First-principles data

transition-state theory on rev-vdW-DF2//r2SCAN+rVV10 predicts that the reaction O-H* + Ru(EtCp)2 → O-Ru(EtCp)* + EtCpH (Ru(EtCp)2 = bis(ethylcyclopentadienyl)ruthenium) at a full inhibitor layer of bis(dimethylamino)dimethylsilane (bound by SiMe2(NMe2)2 + H* → SiC4H12N* + C2H7N; 1.8 per nm²) on non-crystalline Al2O3 with 7.2 surface OH groups per square nanometer (surface cell area 1.11 nm², p = 10 Pa) (remark: not checked against measurements; one patch of a glass that a learned potential made; the slab has a lower form; with estimated vibrations) has a log10(r_net / s⁻¹) per site at 150 °C, competing reactions neglected of -36.1, a log10(r_net / s⁻¹) per site at 250 °C, competing reactions neglected of -29.7 and a log10(r_net / s⁻¹) per site at 350 °C, competing reactions neglected of -25.3. binary-encounter-Bethe (BEB) theory on Hartree-Fock orbitals with an ωB97M-V threshold gives gaseous C2F5 (name: pentafluoroethyl radical) (remark: not checked against measurements) an incident electron energy at maximum ionization cross section of 126 eV. ωB97M-V//ωB97X-D3(BJ) gives gaseous Ni(O2CH)2 (name: bis(formato)nickel) (remark: not checked against measurements) a first VDE of the corresponding monoanion of 2.29 eV. DLPNO-CCSD(T)/CBS//B3LYP-D4 plus ωB97M-V/SMD solvation predicts that HF + SiF2(OH)2 → H2O + SiF3(OH) (in water) (in pure water, 1 M undissociated molecules, continuum solvation only) (remark: checked against only a few measurements; the continuum hydrates HF too weakly) has a Gibbs free energy of reaction at 25 °C of -22.4 kJ mol⁻¹. DFT-r2SCAN gives an Al(Ge) center in rutile germanium dioxide (P42/mnm) (net charge -1 e) (remark: such values missed their lab check) an initial-state O 1s core-level binding energy shift relative to the pristine crystal, averaged over 4 atoms at 1.9 Å from the defect center (lower value of 2 inequivalent site types at that distance) of -0.93 eV, an initial-state O 1s core-level binding energy shift relative to the pristine crystal, averaged over 2 atoms at 1.9 Å from the defect center (higher value of 2 inequivalent site types at that distance) of -0.81 eV, a ΔEB(Ge 2p) relative to the perfect crystal (initial state, mean of 2 atoms 2.8 Å from the defect centre) of -0.45 eV, a ΔEB(O 1s) relative to the perfect crystal (initial state, mean of 4 atoms 3.4 Å from the defect centre) of -0.30 eV and a ΔEB(Ge 2p) relative to the perfect crystal (initial state, mean of 3 atoms 3.4 Å from the defect centre) of -0.34 eV. RPBE//rev-vdW-DF2 predicts that CH2NCH2 adsorbed on Al/Co-terminated CoAl(110) (remark: the same calculation in rev-vdW-DF2 missed its lab check) has an E_form (ref. CH4(g), NH3(g), H2(g)) of 3.01 eV. transition-state theory on r2SCAN+rVV10 predicts that the reaction O-H* + MoO2Cl2 → O-MoO2Cl* + HCl at a full inhibitor layer of butanethiol (bound by BuSH + OH* → C4H9S* + H2O; 2.7 per nm²), less one molecule per cell, on non-crystalline TiO2 with 4.1 surface OH groups per square nanometer (surface cell area 1.46 nm², p = 10 Pa) (remark: not checked against measurements; one patch of a glass that a learned potential made; with estimated vibrations) has a log10 A (s⁻¹), reaction from the adsorbed state, 400 °C of 13.2 and a log10 of the forward rate constant from the adsorbed state (s⁻¹) at 400 °C of 4.5. binary-encounter-Bethe (BEB) theory on Hartree-Fock orbitals with an ωB97M-V threshold predicts that gaseous Ta(NMe2)5 (name: pentakis(dimethylamido)tantalum (PDMAT)) (remark: not checked against measurements; Hartree-Fock's electronic state may differ from DFT's) has a total EI cross section (8 eV) of 0.203 Å², a total EI cross section (10 eV) of 1.05 Å², a total EI cross section (12 eV) of 2.61 Å², a total EI cross section (15 eV) of 6.00 Å², a total EI cross section (20 eV) of 14.9 Å² and a total EI cross section (30 eV) of 28.7 Å². binary-encounter-Bethe (BEB) theory on Hartree-Fock orbitals with an ωB97M-V threshold gives gaseous CF2=CFCH=CH2 (name: 1,1,2-trifluoro-1,3-butadiene) (remark: not checked against measurements) an incident electron energy at maximum ionization cross section of 97 eV. HSE06 on r2SCAN geometries predicts that an O atom (bonded to 1 In, 2 Ga and 1 Zn; 3.93 Å from the defect) at interstitial H (charge -1; as H on metal; nearest metals In at 1.8 Å, Zn at 1.9 Å, Zn at 2.1 Å, Zn at 2.3 Å and In at 3.2 Å) in amorphous InGaZnO4 (cooled at 3 K/ps) (remark: such values missed their lab check; a learned potential made the glass; usually not the lowest form at this charge; includes a lasting rearrangement of the glass) has an electric quadrupole coupling constant C_Q of the O-17 nucleus of -3.43 MHz. DLPNO-CCSD(T)/CBS//B3LYP-D4 plus ωB97M-V/SMD solvation gives the aqueous oxidation of the Si-Ge bond of SiH3-GeH3 (a cluster model of SiGe) by HO2⁻ (3 further explicit waters, etchant at 1 mol/L, multistep oxidation) (remark: this method missed its lab check; the change with temperature is unreliable; ωB97M-V's barriers for Ge and SiGe are far above those from measured etch rates) a log10 of the reaction rate per bond in 1/s from the Eyring equation at 80 °C with 1 M etchant of 5.8. DFT-HSE06 predicts that interstitial H in zinc-blende ZnSe (F-43m) (in its lowest form at each charge) (remark: not checked against measurements) has a lowest principal value of the defect elastic dipole, q = +1, Fermi energy at the valence-band maximum (expansion positive) of 5.3 eV, an intermediate principal value of the elastic dipole tensor (positive = expansive) for charge state +1, Fermi level at the VBM of 5.3 eV and a most positive principal value of the elastic dipole tensor for charge state +1, Fermi level pinned at the VBM (positive for an expansive defect) of 8.0 eV. r2SCAN+rVV10 predicts that tetragonal (P4mm) BaTiO3(001) sandwiched between SrO-terminated SrRuO3(001) electrodes under short-circuit conditions (17 cation planes thick, ending in TiO2, cubic perovskite SrRuO3 strained to fit the film, abrupt single-domain model, with Zr in place of all the outermost cations at its top interface, polarized toward the top interface) (remark: not checked against measurements) has an out-of-plane polarisation at the film centre normalised to the bulk value of 82 %. transition-state theory on ωB97M-V//r2SCAN+rVV10 gives the reaction O-H* + HfBr4 → O-HfBr3* + HBr (first ligand exchange) on hydroxylated α-cristobalite SiO2(101) with 4.9 single silanols per nm² (lateral cell area of 1.63 nm²) (remark: r2SCAN+rVV10 missed its lab check on barriers; a lower path may exist) a log10 of the number of barrier crossings per second per free site from the gas at 1 Torr, 200 °C of 3.8, a log10 of the number of barrier crossings per second per free site from the gas at 1 Torr, 300 °C of 3.0, a log10 of the number of barrier crossings per second per free site from the gas at 1 Torr, 400 °C of 2.5, a log10 of the rate coefficient in s⁻¹ for crossing the barrier out of the adsorbed state at 100 °C of 3.1, a log10 of the rate coefficient in s⁻¹ for crossing the barrier out of the adsorbed state at 200 °C of 5.1 and a log10 of the rate coefficient in s⁻¹ for crossing the barrier out of the adsorbed state at 300 °C of 6.4. RPBE ΔSCF on r2SCAN+rVV10 geometries predicts that a Cl atom (bonded to Ru of the surface; one of 3 alike) of reacted SnCl4 (split into Cl3Sn (on O and Ru) and Cl (on Ru)) on Ru(0001) surface with a 1/4 ML p(2×2) oxygen adlayer in hcp hollow sites (adsorbed at an areal density of 0.99/nm²) (remark: not checked against measurements; other products may be lower) has a BE(Cl 2p3/2) + Φ(adsorbate-free surface) − BE(Cl 2p3/2, Cl bonded to Sn in SnCl4 gas) of -3.14 eV. r2SCAN-D4//ωB97X-D3(BJ) predicts that the gas-phase dissociative ionization e⁻ + WCpH2 → WH2⁺ (rearranged) + Cp + 2 e⁻ (remark: not checked against measurements; a ground state's spin is unsure) has a thermochemical onset at 0 K of 12.44 eV.